{"compound": "CrO(OH) + O⁺ + 2e⁻ channel in the electron ionization of gas-phase CrO2(OH)", "method": "ωB97M-V//ωB97X-D3(BJ)", "remark": "not checked against measurements; the double hybrid and the other functionals disagree", "thermochemical threshold energy at 0 K [eV]": 18.16}
{"compound": "CF4 adsorbate on a clean RuAl(110) substrate", "system": "1.00 intact molecules per nm²", "method": "vdW-DF2", "remark": "the same calculation in r2SCAN+rVV10 missed its lab check", "adsorption energy (negative if bound) [eV]": -0.17}
{"compound": "RuSi", "space_group": "Pm-3m", "system": "hydrogen displaced off-center from the silicon lattice site", "method": "DFT (r2SCAN)", "remark": "not checked against measurements", "formation energy relative to that of H's most stable site (extreme Ru-rich limit, where a native defect costs no energy) [eV]": 0.00, "formation energy relative to that of H's most stable site (extreme Si-rich limit, where a native defect costs no energy) [eV]": 0.64, "formation energy relative to that of H's most stable site (chemical potentials midway between their two extremes) [eV]": 0.00}
{"compound": "beta-Si3N4", "space_group": "P63/m", "system": "Ge on Si's site next to a vacancy of N, on the N site with 3 Si neighbours at a mean 1.74 Å, net spin 0 μB at charge -1 and 1 μB at charge -2, in a metastable form at charge -1", "method": "DD-r2SCAN + one-dimensional multiphonon theory with HSE06 coupling", "remark": "from an extrapolated curve; such values missed their lab check badly, and real capture can be far faster", "direct multiphonon capture cross-section at 300 K (electron capture at charge -1) [cm²]": 8.7e-20}
{"compound": "gaseous HfCpBr3", "system": "name: tribromo(cyclopentadienyl)hafnium", "method": "PBE0-D3(BJ)//ωB97X-D3(BJ)", "remark": "not checked against measurements", "vertical ionization energy [eV]": 9.23, "adiabatic ionization energy [eV]": 9.02, "vertical electron affinity [eV]": 0.60, "adiabatic electron affinity [eV]": 0.95, "anion vertical detachment energy [eV]": 1.30}
{"compound": "(CH3)3CNH surface species on an MoSi2(112) slab (tetragonal, Si-terminated)", "method": "optB88-vdW//rev-vdW-DF2", "remark": "the same calculation in rev-vdW-DF2 missed its lab check", "formation energy (against CH4(g), NH3(g) and H2(g)) [eV]": 1.28}
{"compound": "MgIn3", "space_group": "Pm-3m", "method": "DFT (r2SCAN)", "remark": "not checked against measurements", "product ρλ of resistivity and mean free path (constant mean free path) [×10⁻¹⁶ Ω m²]": 9.69}
{"compound": "conversion of adsorbed Ni(CH2CHCH2)2 and adsorbed hydrogen into adsorbed Ni(CH2CHCH2) and adsorbed CH3CHCH2 on Al/Ni-terminated NiAl(110)", "method": "RPBE//rev-vdW-DF2", "activation barrier from the separately adsorbed reactants [eV]": 0.49}
{"compound": "Al3Ti", "space_group": "I4/mmm", "system": "free-standing (101) slab, 0.44 nm thick,, D022 structure, 5 atomic layers, both faces Al-terminated and cut 0.87 Å above the next Al layer, 300 K, current along [010]", "method": "RPBE on rescaled r2SCAN geometries", "remark": "not checked against measurements; functionals differ widely on its moments", "ballistic conductance per width (Fermi level shifted by -0.2 eV) [G₀/nm]": 3.82, "ballistic conductance per width (Fermi level shifted by -0.1 eV) [G₀/nm]": 3.36, "ballistic conductance per width (Fermi level shifted by +0.1 eV) [G₀/nm]": 4.07, "ballistic conductance per width (Fermi level shifted by +0.2 eV) [G₀/nm]": 4.54}
{"compound": "TiTaN2", "space_group": "I41/amd", "system": "Cu on N's site, an ordered alloy", "method": "PBEsol on r2SCAN geometries", "remark": "not checked against measurements", "solution energy (against bulk Cu and N2) [eV]": 5.73}
{"compound": "clean (0001) facet of Ru", "system": "reaction BuSH → SBu* + H* (by S-H scission; BuSH = butanethiol), 1.01 nm² supercell", "method": "r2SCAN+rVV10", "remark": "this method missed its lab check on barriers", "activation barrier (from the adsorbed state) [eV]": 0.12, "transition-state energy (relative to the separated reactants) [eV]": -1.96}
{"compound": "gas-phase dissociation BMe2(OH2)⁺ → BMe2⁺ + H2O", "method": "ωB97M-V//ωB97X-D3(BJ)", "remark": "not checked against measurements", "dissociation energy at 0 K [eV]": 1.57}
{"compound": "monoclinic HfO2", "space_group": "P21/c", "system": "W on Hf's site, in its lowest form at each charge", "method": "DD-r2SCAN", "remark": "the supercell may bias an open shell's anisotropy; not checked against measurements", "slope of the formation energy with tensile biaxial strain in the (001) plane (charge +1, Fermi level at the valence band top) [meV/%]": 119, "slope of the formation energy with tensile strain under uniaxial stress along [100] (charge +1, Fermi level at the valence band top) [meV/%]": 70}
{"compound": "alpha-Al2O3", "space_group": "R-3c", "system": "Ge on Al's site, charge -2, spin 1/2, about C3 symmetry, nucleus: Al with 6 O at 1.86 to 1.97 Å, 3.21 Å from the atom with the most spin", "method": "r2SCAN on HSE06 geometries", "remark": "this charge is never the stable one", "quadrupole coupling eQVzz/h of ²⁷Al [MHz]": 2.45, "net spin on the atom (in its Voronoi cell) [electrons]": 0.000}
{"compound": "wurtzite AlN alloyed with Li and Ta at 4.17% and 4.17% of the cation sites, respectively", "system": "fully relaxed, single Al44Li2Ta2N48 SQS", "method": "hybrid DFT (HSE06)", "static permittivity perpendicular to c (at fixed strain)": 8.17, "static permittivity along c (at fixed strain)": 10.31}
{"compound": "α-cristobalite SiO2(101) at a hydroxyl coverage of 4.9 nm⁻² (one OH per silanol Si)", "system": "reaction O-SiHMe2* + H → O-SiHMe(CH2)* + H2 (hydrogen abstraction by a radical; following O-H* + SiH2Me2 → O-SiHMe2* + H2; the grafted Si is bonded to one O of the surface), 1.63 nm² supercell", "method": "HSE06-D3(BJ)//r2SCAN+rVV10 with a ωB97M-V cluster correction", "remark": "not checked against measurements; no other adsorption site was searched", "adsorption energy before reaction (negative if bound) [eV]": -0.04}
{"compound": "InGaZnO4 with an amorphous structure", "system": "O atom (bonded to 1 In, 1 Ga and 1 Zn; 2.50 Å from the defect) at an O vacancy holding two H (charge 0; as two H on metals; the missing O was bonded to 2 In, 1 Ga and 1 Zn; nearest metals In at 2.1 Å, Zn at 2.2 Å, Ga at 2.3 Å, In at 2.6 Å and Zn at 3.0 Å)", "method": "HSE06 on r2SCAN geometries", "remark": "such values missed their lab check; a learned potential made the glass", "quadrupole coupling C_Q of ¹⁷O [MHz]": 4.09}
{"compound": "an extra K atom in amorphous InGaZnO4", "system": "charge +1, mean over cells", "method": "RPA on r2SCAN's orbitals", "remark": "not checked against measurements; a learned potential made the glass; a lower path may be missing; from 1 of 3 cells", "change from r2SCAN in the barrier to migrate 10 Å from its lowest site [eV]": 0.15}
{"compound": "H-covered Si(111) with one adatom bound to each topmost Si", "system": "etch step (*Si)3Si• + COF2(g) → (*Si)3SiF + COF(g) (the dangling bond taking F from COF2), 1.15 nm² surface cell", "method": "r2SCAN+rVV10", "remark": "not checked against measurements", "adsorption energy before reaction (negative if bound) [eV]": -0.20, "reaction energy (from the separated reactants to the separated products) [eV]": -0.52, "reaction energy (from the separated reactants to the adsorbed products, before desorption) [eV]": -0.70, "desorption energy of the gaseous product [eV]": 0.18}
{"compound": "fourth transition state in the aqueous cleavage of the Si-N bond of Si(OH)3-NH2 (a cluster model of silicon nitride) by OH⁻ with N(CH3)4⁺", "system": "3 further explicit waters, etchant at 1 mol/L, its parts already together, associative path; at this point: Si-N breaks", "method": "B3LYP-D4/C-PCM", "Si-N distance (bond to the leaving group) [Å]": 2.450, "magnitude of the imaginary frequency [cm-1]": 177}
{"compound": "*Ir(C2H5)F5 → *Ir(C2H4)F5 + *H over Ir(111)", "method": "harmonic transition-state theory on RPBE//rev-vdW-DF2", "remark": "further bonds break past the saddle", "log10 of the forward rate constant in s⁻¹ (200 °C)": 0.0, "log10 of the forward rate constant in s⁻¹ (300 °C)": 2.1, "log10 of the forward rate constant in s⁻¹ (400 °C)": 3.6, "log10 of the backward rate constant in s⁻¹ (300 °C, per site at unit coverages)": -0.1}
{"compound": "excess K atom in non-crystalline Ti42C17N41", "system": "inserted into the largest voids, then relaxed, average over sites", "method": "DFT (r2SCAN)", "remark": "this method missed its lab check; a learned potential made the glass; single hops understate the barrier to diffusion", "barrier of the easiest single hop [eV]": 1.07, "solution energy at the easiest hop's saddle (against bulk K) [eV]": 2.04}
{"compound": "reactant complex (RC) for the ligand-exchange reaction MoOCl3 + BH3 → MoH(O)Cl2 + BH2Cl in the gas phase", "system": "spin doublet", "method": "ωB97X-D3(BJ)", "entropy at 298 K and 1 bar relative to the separated reactants [J/(mol K)]": -154.2, "Mo-B distance (additional bond between the two reactants) [Å]": 2.40, "Mo-B Mayer bond order (additional bond between the two reactants)": 0.24, "O-B distance (additional bond between the two reactants) [Å]": 1.57, "O-B Mayer bond order (additional bond between the two reactants)": 0.66, "total Hirshfeld charge on the first reactant's atoms [e]": 0.15}
{"compound": "transition state of the gas-phase abstraction Mo(N(CH3)2)4 + OH → Mo(CH3NCH2)(N(CH3)2)3 + H2O", "system": "S = 1/2 pathway", "method": "ωB97X-D3(BJ)", "remark": "spin-contaminated", "magnitude of the imaginary frequency [cm-1]": 966, "Mo-O distance (additional bond between the two reactants) [Å]": 2.25, "Mo-O Mayer bond order (additional bond between the two reactants)": 0.52, "total Hirshfeld charge on the first reactant's atoms [e]": 0.11, "net spin population on the first reactant's atoms": 1.01}
{"compound": "adsorbed NH2 on the O-terminated TiN(111) surface, where O fully occupies the next N layer and every third O carries one H", "system": "1.08 intact molecules per nm²", "method": "RPBE", "remark": "not checked against measurements; an idealized termination; at best metastable, as a reacted form is lower in r2SCAN+rVV10; a bond of the surface opens", "adsorption energy (negative if bound) [eV]": -2.04}
{"compound": "C4* (star) → CCC* + C* on Mo(321)", "system": "star-C4: three bare carbon atoms around a fourth", "method": "harmonic transition-state theory on r2SCAN+rVV10//rev-vdW-DF2", "remark": "the same calculation in rev-vdW-DF2 missed its lab check on barriers", "log10 of the forward rate constant in s⁻¹ (200 °C)": 10.6, "log10 of the forward rate constant in s⁻¹ (300 °C)": 11.1, "log10 of the forward rate constant in s⁻¹ (400 °C)": 11.4, "log10 of the backward rate constant in s⁻¹ (300 °C, per site at unit coverages)": -1.5}
{"compound": "wurtzite AlN carrying Ca on the cation sublattice at 4.17% site occupancy and O on the anion sublattice at 4.17% site occupancy", "system": "fully relaxed, single Al46Ca2N46O2 SQS", "method": "r2SCAN+rVV10", "longitudinal sound speed along c at open circuit [km/s]": 10.76}
{"compound": "TaC", "space_group": "Fm-3m", "system": "vacancy-mediated Si diffusion, replacing tantalum, with a tantalum-site vacancy as its partner", "method": "optB86b-vdW on r2SCAN geometries", "remark": "not checked against measurements", "solute-vacancy binding energy (positive if they attract) [eV]": 0.09}
{"compound": "m-Ni4B3", "system": "structure optimized with r2SCAN, axes chosen so that c > a > b", "method": "HSE06 + Boltzmann transport with a constant mean free path", "remark": "not checked against measurements", "transverse orbital magnetoresistance Δρ/ρ (averaged over three axes, with field times mean free path at 100 T nm) [%]": 2.0, "transverse orbital magnetoresistance Δρ/ρ (averaged over three axes, with field times mean free path at 1000 T nm) [%]": 48, "longitudinal orbital magnetoresistance Δρ/ρ (averaged over three axes, with field times mean free path at 100 T nm) [%]": 1.2, "longitudinal orbital magnetoresistance Δρ/ρ (averaged over three axes, with field times mean free path at 1000 T nm) [%]": 24}
{"compound": "an isolated pair of neutral H and Sr atoms", "system": "lowest electronic state found, classical scattering by the repulsive part of the potential, by centre-of-mass energy", "method": "scalar-relativistic LDA", "remark": "not checked against measurements", "momentum-transfer cross section (at 100 eV) [Å²]": 1.11, "momentum-transfer cross section (at 300 eV) [Å²]": 0.478, "momentum-transfer cross section (at 1000 eV) [Å²]": 0.156, "momentum-transfer cross section (at 3000 eV) [Å²]": 0.0493}
{"compound": "reaction Ni(EtCp)* → Ni* + (EtCp)* on Ni-terminated δ-Ni2Si(100) (axes b < a < c)", "method": "RPBE//rev-vdW-DF2", "remark": "this method puts whole depositions too far uphill", "reaction energy (each species adsorbed separately) [eV]": 0.23}
{"compound": "the reaction IrCp(CO)2(g) + 3/2 Al(CH3)2Cl(g) → IrAl(s) + 1/2 AlCl3(g) + CpH(g) + 3/2 C2H2(g) + 2 CO(g) + 5/2 H2(g)", "method": "optB88-vdW//rev-vdW-DF2", "remark": "this method missed its lab check, putting depositions too far uphill", "electronic reaction energy [eV]": 4.33, "reaction free energy with each gas at 1 bar (200 °C) [eV]": 0.86, "reaction free energy with each gas at 1 bar (300 °C) [eV]": 0.27, "reaction free energy with each gas at 1 bar (400 °C) [eV]": -0.33}